Computed values

ordered Cd₀.₅Zn₀.₅Se [R3m, rhombohedral]; r²SCAN (remark: doubtful: it includes the strain energy of another functional's geometry); ΔEf -0.77 eV per atom
Ga₆PSb₅ [P1, triclinic], neutral vacancy on the Sb sublattice (site 3 of 5), supercell size: 24 atoms, reference: pure elements; PBE+D3(BJ) (remark: doubtful: it includes the strain energy of another functional's geometry); E_form 1.84 eV
ordered ZnS₀.₆Te₀.₄(1 0 0) surface [C2, monoclinic], t_film = 8.9 Å; PBEsol; E_surf 0.74 J m⁻²
ordered Sn₀.₅Ge₀.₅(0 0 1) surface [Pmma, orthorhombic], film thickness: 6.2 Å, termination: H; LDA; electron affinity (EA) 4.08 eV